Formula; Symmetry; Functional; Remark; E_mix (ref. KF and LiF, both Fm-3m) [meV atom⁻¹]
LiKF2; C2/m; LDA; doubtful: it includes the strain energy of another functional's geometry; 106.9
Li5KF6; C2/m; HSEsol; doubtful: it includes the strain energy of another functional's geometry; 118.5